Computed values

| crystal | system | theory | remark | ⁷⁵As nuclear quadrupole coupling constant [MHz] | net spin within the atom's Voronoi cell [electrons] |
|---|---|---|---|---|---|
| zinc-blende gallium arsenide | V_Ga defect, charge -2, spin 1/2, about C3v symmetry, nucleus: As with 3 Ga at 2.43 to 2.44 Å, 3.7 Å from the atom with the most spin, mean of 3 alike | r²SCAN on HSE06 geometries | sensitive to the k-mesh | -47.2 | 0.032 |